Computed values

Formula  Space group  Method  Remark  Result
Co$_8$Pt  #162  DFT-r2SCAN  -  maximum magnetic moment on an individual atom 2.01 Bohr magnetons; net magnetization 1.75 T; unsigned degree of spin polarisation at E$_F$ 71 %; FM stabilisation energy against the most favourable competing order 93 meV per magnetic atom
CaPr$_2$Ni$_2$  #166  DFT-r2SCAN  4f moments left out; the magnetic order is undecided  maximum magnetic moment on an individual atom 0.15 Bohr magnetons; net magnetization 0.00 T; unsigned degree of spin polarisation at E$_F$ 0.00 %; FM stabilisation energy against the most favourable competing order -1 meV per magnetic atom
VSi$_2$N$_4$  #194  r²SCAN+rVV10  the magnetic order is undecided  maximum magnetic moment on an individual atom 0.79 Bohr magnetons; net magnetization 0.17 T; FM stabilisation energy against the most favourable competing order 0.0 meV per magnetic atom
AgMn$_4$O$_8$  #10  DFT-r2SCAN  -  maximum magnetic moment on an individual atom 3.12 Bohr magnetons; net magnetization 0.09 T; FM stabilisation energy against the most favourable competing order -32 meV per magnetic atom
AgCrVO$_3$F$_3$  #19  r²SCAN+U  -  maximum magnetic moment on an individual atom 2.36 Bohr magnetons; net magnetization 0.00 T; FM stabilisation energy against the most favourable competing order -3 meV per magnetic atom
Fe$_2$MoO$_6$  #60  r²SCAN+U  -  maximum magnetic moment on an individual atom 3.93 Bohr magnetons; net magnetization 0.00 T; FM stabilisation energy against the most favourable competing order -101 meV per magnetic atom
Ni$_3$B$_7$O$_{13}$I  #161  r²SCAN+U  -  maximum magnetic moment on an individual atom 1.68 Bohr magnetons; net magnetization 0.00 T; FM stabilisation energy against the most favourable competing order -19 meV per magnetic atom
Li$_5$Ti$_8$O$_{16}$  #111  DFT-r2SCAN  the magnetic order is undecided  maximum magnetic moment on an individual atom 0.17 Bohr magnetons; net magnetization 0.04 T; unsigned degree of spin polarisation at E$_F$ 39 %; FM stabilisation energy against the most favourable competing order 3.7 meV per magnetic atom